Simulation summary

## zircon-type ZrSiO₄, vacancy-lanthanum pair (VO–LaZr), charge +2, spin 1/2, about C1 symmetry, nucleus: La with 7 O at 2.28 to 2.44 Å, part of the defect, 4.85 Å from the atom with the most spin
DD-PBE0 on HSE06 geometries results
remark: the defect's images may have set the spin's place
∫(ρ↑ − ρ↓) dV over the atom's Voronoi cell: 0.004 electrons